Computed values

At the HSE06 level, a thin (100)-oriented layer of MnNi<sub>4</sub>Ge (≈11-Å-thick layer with the outermost Ni substituted by Pd, indices in the ordered crystal's lattice basis) (remark: doubtful) shows an E<sub>vac</sub> − E<sub>F</sub> of 4.30 eV.
At the r2SCAN level, the (10-10) surface of ZrCoZn (P-62m) (5.9 Å film) shows an E<sub>vac</sub> − E<sub>F</sub> of 3.74 eV.
At the SCAN+rVV10 level, a (10-10) film of MoPd5 (about 8 Å thick ({11-20} on the underlying hexagonal axes)) shows an E<sub>vac</sub> − E<sub>F</sub> of 4.85 eV.
At the HISS level, the (110) surface of TiTa<sub>4</sub>Mo<sub>5</sub> (P4/mmm, No. 123) (thickness t = 4.5 Å) shows an E<sub>vac</sub> − E<sub>F</sub> of 4.71 eV.